DFT results

PBE+D3(BJ) run on 2H-tungsten(IV) selenide, +3% [1-100]/[0001] shear strain finished: ε(0) = 13.3 [observed: unstrained WSe2 (P63/mmc): static permittivity = 16 (in the basal plane)]
DFT (PBEsol) run on YGaPb in P-62m finished: formation enthalpy = -0.42 eV/atom
GW (G₀W₀@PBE) run on NaInS2 in R-3m finished: computed bandgap energy = 2.93 eV [observed: band gap = 2.3 eV]
DFT-LDA run on CdCl2, sheet, +0.8% biaxial strain in its plane finished: lowest ω_opt(Γ) (< 0 if imaginary) = 132.0 cm⁻¹
DFT (PBE) run on zinc-blende gallium(III) antimonide finished: bulk modulus B = 44 GPa [observed: bulk modulus = 56.3 GPa (zincblende)]
LCBOP (force field) run on carbon (C), sheet, uniaxially strained in-plane by +1%, normal to a shortest lattice vector finished: lowest ω_opt(Γ) (< 0 if imaginary) = 823.2 cm⁻¹
PBE+U run on Gd4IrGa12 in Im-3m finished: magnetization M = 0.00 Bohr magnetons per atom
DFT (PBEsol) run on zirconium titanate (ZrTiO4) in Cm, (010)-plane biaxial strain: +2.4% finished: maximum distance from Ti to its first-shell neighbors = 2.364 Å, out-of-plane strain normal to (010) = -1.881 %
HSE06@PBE run on PbSnHf2O6 in P4/mmm, P = 6 GPa finished: computed minimum vertical band gap = 3.036 eV
SevenNet-l3i5 (machine-learned potential) run on HfGeSi2O8 in I-4m2 (remark: without LO-TO splitting) finished: top zone-centre optical mode = 1045 cm⁻¹
DFT (PBEsol) run on FePdAs2Se2 in P21, +3% [100]/[010] shear strain finished: elastic strain energy = 3.252 meV per atom, stress in shear = 2.082 GPa
GLLB-SC run on InGa2N3 in P3m1, (0001)-plane biaxial strain: +1% finished: computed minimum vertical band gap = 1.067 eV